First-principles data

Compound & Space group & System & Functional & Result \\
\hline
TiMo2Ru & Immm & - & PET-MAD-S 1.6 (machine-learned potential) & E$_f$ -0.3 eV per atom \\
ZrCuGa2 & P4/mmm & at 1.5 GPa & SG4 & electronic DOS in a window of about ±0.2 eV centered on the Fermi energy 0.346 states/eV per atom; mean carrier speed at the Fermi energy 6.071 10⁵ m/s \\